Computed values

Nb5In (space group P4/mmm) was studied in r2SCAN meta-GGA, where its bulk modulus K equals 159 GPa.
Within r2SCAN meta-GGA, RuWTa$_4$ (space group P4/mmm) is found to have a bulk modulus K of 245 GPa.
Ca3Ag2AuIn3 (space group P-62m) was studied in r2SCAN meta-GGA, where its bulk modulus K equals 54 GPa.
CsSbS$_6$ (space group P2$_1$/c) was studied in r2SCAN+rVV10, where its bulk modulus K equals 15 GPa.
Within r2SCAN meta-GGA, CrMnZnS$_4$ (space group Imma) is found to have a bulk modulus K of 89 GPa.
Mo$_6$Fe$_6$LaSr$_{11}$O$_{36}$ (space group P1) was studied in r2SCAN+U, where its bulk modulus K equals 166 GPa.
Sc$_5$Ge$_2$Bi (space group I4/mcm) was studied in r2SCAN meta-GGA, where its bulk modulus K equals 76 GPa.
RuCrBaP$_2$ (space group I-4m2) was studied in r2SCAN meta-GGA, where its bulk modulus K equals 82 GPa.